First-principles data

Cd on Si's site at the 90° Shockley partial in silicon (Fd-3m) (Burgers vector 1/6⟨112⟩, line along ⟨110⟩, glide plane (111), core structure: glide set, with the single-period reconstruction, one defect per 15.4 Å of line) was studied in r2SCAN, where its distance from Cd to its nearest atom (at the core, charge 0) equals 2.51 Å, its Löwdin charge of Cd (at the core, charge 0) equals 1.27 e, its distance of its best site from the core's centre (charge 0) equals 1.3 Å and its excess Voronoi volume of its best site in the clean core (charge 0) equals -1.2 %.